DFT results

crystal; symmetry; case; theory; remark; result
Ga4TeSeS2; Pm; sheet, 3 layers; GW (G0W0@r2SCAN); -; theoretical band gap 2.31 eV
tetragonal Zr₂Ta₃C₅; I4/mmm, tetragonal; (1 1 0) surface, film 9.1 angstroms in thickness; PBEsol; -; average DOS within approximately ±0.2 eV of the Fermi level 0.237 states/eV per atom
monoclinic Na₂ZnPH; P2₁/m, monoclinic; (1 0 0) surface, film 12.0 angstroms in thickness; LDA; -; ionization potential (IP) 2.17 eV
Nb3In; Pm-3n; Ga substituting for In, 1 in 8; r2SCAN+D3(BJ); -; substitution energy -0.74 eV
orthorhombic In₂AlSb₃; Imm2, orthorhombic; (0 1 0) surface, film 6.8 angstroms in thickness; r2SCAN; -; surface energy per unit area 0.50 J/m^2
monoclinic Ti₃MoCo₂SiGe₂; Pm, monoclinic; -; LDA; doubtful: it includes the strain energy of another functional's geometry; heat of formation -0.68 eV per atom
hexagonal YAuO₂; P6₃/mmc, hexagonal; (101̄0) surface, film 6.1 angstroms in thickness; r2SCAN; -; "mean nearest-neighbor separation 2.052 Å; film thickness measured between the outermost atomic centers 4.993 Å; minimum distance between any two atoms 2.011 Å"
hexagonal WMoRu₃Co₃; P6̄m2, hexagonal; -; HSE12; -; average DOS within approximately ±0.4 eV of the Fermi level 0.351 states/eV per atom
CsRbK2Ca4Sb4; I4mm; -; vdW-DF2; -; "harmonic mean of the directional hole effective masses 2.913 m₀; RbKCa₂Sb₂–CsKCa₂Sb₂ mixing energy (P4mm endmembers as reference) 0.763 meV atom⁻¹"
rhombohedral Fe₄Ni₃; R3m, rhombohedral; (112̄0) surface, film 6.2 angstroms in thickness; LDA; -; magnetization M 1.87 μB/atom
trigonal EuCd₂Sb₂; P3̄m1, trigonal; (0001) surface, film 22.3 angstroms in thickness; r2SCAN; -; magnetization M 1.40 μB/atom
hexagonal YInO₃; P6₃cm, hexagonal; Ta_Y (site 2 of 2), 1 out of 6; HSE06; -; theoretical occupied-unoccupied gap 0.000 eV
trigonal Hf₂Nb₄CN₅; P3m1, trigonal; neutral V_N (site 4 of 5), relative to the pure elements, supercell of 48 atoms; r2SCAN+SOC; doubtful: it includes the strain energy of another functional's geometry; ΔE_f 3.16 eV
orthorhombic Ge₅SiC; Imm2, orthorhombic; -; optPBE-vdW; -; average DOS within approximately ±0.4 eV of the Fermi level 0.117 states/eV per atom
NbVRu2; P4/mmm; (110) surface, 6.2 Å film; r2SCAN+rVV10; -; average DOS within approximately ±0.2 eV of the Fermi level 0.915 states/eV per atom
tetragonal ScGeTaO₆; P4₂nm, tetragonal; (1 0 0) surface, film 9.3 angstroms in thickness; GAM; -; CBM depth below vacuum 4.90 eV